Simulation summary

* RhNbO₄ [#109]: an optimally tuned hybrid (PBE-based, with a spin-orbit correction) theoretical E_g^dir − E_g (optimally tuned hybrid) 0.02 eV
* TlLaTiO₄ [#129]: DFT-r2SCAN volume 15.7 Å³ per atom
* EuB₂O₃F₂ [#62]: DFT-r2SCAN largest site-resolved magnetic moment 6.82 μ_B, net magnetization 1.04 T, energy of the lowest non-ferromagnetic order relative to the ferromagnetic state 1 meV per magnetic atom
* BeAlBO₄ [#146]: PBE0 volume 8.5 Å³ per atom
* NaMnBr₃ [#161]: r²SCAN+U+rVV10 maximal altermagnetic spin-splitting energy 0.15 eV, energy by which the lowest altermagnetic ordering is favored over its best non-AM competitor 6.4 meV per magnetic atom
* SrPt₄B₄ [#87]: DFT-r2SCAN crystal density 12.17 g cm⁻³, cohesive energy (E_coh) 5.95 eV per atom, Fermi-level density of states 0.20 per eV per atom
* BaAl₂SiTe₆ [#1]: r²SCAN+rVV10 total magnetic moment per atom 0.00 μ_B/atom
* LiLuOF₂ [#14], gap: HSE06, wavelength: 589, thickness: 500: r²SCAN with independent particles and HSE06's gap, where absorption reaches 1 per μm (remark: by direct transitions alone, 0.39 eV above the indirect gap) photon energy at α = 1 × 10⁴ cm⁻¹ 6.92 eV
* Ba2YTaO6 [I4/m]: r²SCANh volume 15.0 Å³ per atom
* BiAu₃I₆ [#148]: r²SCAN+rVV10 heat of formation -0.18 eV per atom
* Ba₅Bi₂O₉(O₂) [#38]: DFT-r2SCAN crystal density 6.90 g cm⁻³, decomposition energy (negative if stable) 53 meV per atom, cohesive energy (E_coh) 4.64 eV per atom
* Ge₂SeS [#26]: rev-vdW-DF2 heat of formation -0.27 eV per atom
* BaAu₂P₄ [#70]: DFT-r2SCAN heat of formation -0.56 eV per atom
* B2 MgPd: DFT-PBE total magnetic moment per atom 0.00 μ_B/atom
* FrBHBr3 [Pnma]: HSE06+D3 theoretical minimum direct energy gap 5.95 eV, theoretical SOC-corrected band gap 5.84 eV, crystal density 4.60 g cm⁻³, decomposition energy (negative if stable) -21 meV per atom
* GdAlWO₆ [#163]: r²SCAN+U (remark: the magnetic order is undecided) largest site-resolved magnetic moment 6.88 μ_B, net magnetization 0.75 T, energy of the lowest non-ferromagnetic order relative to the ferromagnetic state 0.0 meV per magnetic atom